Simulation summary

Crystal  Space group  System  Functional  Remark  Result
4H-silicon carbide  P6₃mc, No. 186  Be substituting for C, 4H polytype, charge +3, spin 1/2, on the quasi-cubic site of C, about C1 symmetry, nucleus: Si with 3 C at 1.85 to 1.88 Å, with the most spin  HSE06  -  Voronoi spin population of the atom 0.239 electrons; local s-channel spin population (PAW-sphere projection) 0.017 electrons; local p-channel spin population (PAW-sphere projection) 0.081 electrons; d contribution to the site's PAW-sphere spin magnetisation 0.005 electrons
cubic yttrium(III) oxide  Ia-3, No. 206  Cl substituting for O, charge -1, spin 1, about C1 symmetry, nucleus: Y with 6 O at 2.23 to 2.37 Å, 3.53 Å from the atom with the most spin, mean of 2 alike  PBEsol on HSE06 geometries  -  Voronoi spin population of the atom 0.135 electrons
zinc blende gallium(III) phosphide  -  Hf substituting for Ga, charge -1, spin 1, about C3v symmetry, nucleus: Ga with 4 P at 2.34 to 2.37 Å, 3.91 Å from the atom with the most spin, mean of 3 alike  HSE06  -  Voronoi spin population of the atom 0.024 electrons; local s-channel spin population (PAW-sphere projection) 0.016 electrons; local p-channel spin population (PAW-sphere projection) 0.007 electrons; d contribution to the site's PAW-sphere spin magnetisation 0.001 electrons
HfZrO₄ (HZO)  Pc, No. 7  Si substituting for Hf next to Mg substituting for Hf, polar orthorhombic phase, Hf and Zr in alternate (001) planes, charge -1, spin 1/2, about C1 symmetry, nucleus: Hf with 7 O at 2.04 to 2.20 Å, 2.04 Å from the atom with the most spin  HSE06  this charge is never the stable one  Voronoi spin population of the atom -0.017 electrons; local s-channel spin population (PAW-sphere projection) -0.001 electrons; local p-channel spin population (PAW-sphere projection) -0.001 electrons; d contribution to the site's PAW-sphere spin magnetisation -0.017 electrons
hexagonal lanthanum(III) oxide  -  Y substituting for La next to Ge substituting for La, charge 0, spin 1/2, about Cs symmetry, nucleus: La with 7 O at 2.34 to 2.70 Å, 3.45 Å from the atom with the most spin, mean of 2 alike  DD-PBE0 on HSE06 geometries  this charge is never the stable one  Voronoi spin population of the atom 0.005 electrons
HfO₂ (hafnium dioxide)  Pca2₁, No. 29  H interstitial next to Si substituting for Hf, charge 0, spin 1/2, about C1 symmetry, nucleus: Si with 3 O at 1.64 to 1.66 Å and 1 H at 1.88 Å, part of the defect and with the most spin  DD-PBE0 on HSE06 geometries  this charge is never the stable one; the electron may be partly the host's own  Voronoi spin population of the atom 0.390 electrons
rutile titania  P4₂/mnm, No. 136  Co substituting for Ti, charge +2, spin 3/2, about Cs symmetry, nucleus: Ti with 6 O at 1.82 to 2.17 Å, 2.17 Å from the atom with the most spin  DD-PBE0 on HSE06 geometries  a lower, rearranged state exists  Voronoi spin population of the atom -0.028 electrons
diamond-cubic germanium  Fd-3m, No. 227  Fe interstitial, at the measured lattice, charge +1, spin 3/2, about C3v symmetry, nucleus: Fe with 10 Ge at 2.52 to 2.92 Å, part of the defect and with the most spin  r2SCAN on HSE06 geometries  -  Voronoi spin population of the atom 2.770 electrons
diamond cubic silicon  Fd-3m, No. 227  Na interstitial next to Pt on a lattice site, charge 0, spin 1/2, about C1 symmetry, nucleus: Si with 4 Si at 2.33 to 2.36 Å, 3.96 Å from the atom with the most spin  PBEsol on HSE06 geometries  the ground state is unsure  Voronoi spin population of the atom 0.028 electrons
wurtzite gallium(III) nitride  -  P substituting for N next to Li substituting for Ga, charge -1, spin 1/2, about C3v symmetry, nucleus: P with 3 Ga at 2.24 Å and 1 Li at 2.37 Å, part of the defect and with the most spin  DD-PBE0 on HSE06 geometries  -  Voronoi spin population of the atom 0.496 electrons
corundum (aluminium oxide)  -  Y substituting for Al next to Mg substituting for Al, charge 0, spin 1/2, about C1 symmetry, nucleus: Y with 8 O at 2.07 to 3.05 Å, part of the defect, 4.12 Å from the atom with the most spin  DD-PBE0 on HSE06 geometries  -  Voronoi spin population of the atom 0.011 electrons
HfSiO4  I41/amd  F on O's site next to Y on Hf's site, charge +1, spin 1/2, about Cs symmetry, nucleus: F with 1 Si at 1.66 Å, 1 Y at 2.30 Å and 1 Hf at 2.51 Å, part of the defect, 4.33 Å from the atom with the most spin  r2SCAN on HSE06 geometries  -  Voronoi spin population of the atom 0.000 electrons
tetragonal rutile stannic oxide  -  In substituting for Sn next to F substituting for O, charge +1, spin 1/2, about Cs symmetry, nucleus: F with 2 Sn at 2.16 to 2.17 Å and 1 In at 2.32 Å, part of the defect, 3.33 Å from the atom with the most spin  PBEsol on HSE06 geometries  -  Voronoi spin population of the atom 0.000 electrons
zinc-blende InP  F-43m  Ga on P's site, charge -1, spin 1/2, about C1 symmetry, nucleus: In with 1 Ga at 2.52 Å and 3 P at 2.58 to 2.59 Å, 2.52 Å from the atom with the most spin  HSE06  -  Voronoi spin population of the atom 0.003 electrons; local s-channel spin population (PAW-sphere projection) -0.005 electrons; local p-channel spin population (PAW-sphere projection) -0.004 electrons; d contribution to the site's PAW-sphere spin magnetisation 0.006 electrons
w-aluminum nitride  -  Os substituting for Al, charge +3, spin 1, about C3v symmetry, nucleus: Os with 4 N at 1.86 to 1.90 Å, part of the defect and with the most spin  HSE06  -  Voronoi spin population of the atom 1.163 electrons; local s-channel spin population (PAW-sphere projection) 0.073 electrons; local p-channel spin population (PAW-sphere projection) 0.003 electrons; d contribution to the site's PAW-sphere spin magnetisation 1.170 electrons; f-electron spin density integrated over the atomic PAW sphere -0.010 electrons
monoclinic ZrO2  P21/c  Nb on Zr's site next to interstitial H, charge +1, spin 1/2, about C1 symmetry, nucleus: Zr with 7 O at 2.05 to 2.28 Å, 3.43 Å from the atom with the most spin  HSE06  -  Voronoi spin population of the atom 0.005 electrons; local s-channel spin population (PAW-sphere projection) 0.001 electrons; d contribution to the site's PAW-sphere spin magnetisation 0.003 electrons